First-principles data

We ran SevenNet-l3i5 (machine-learned potential) on a (110)-oriented zinc-blende boron monoarsenide surface (5.1 Å thick) and found that its surface energy σ is 1.1 J/m².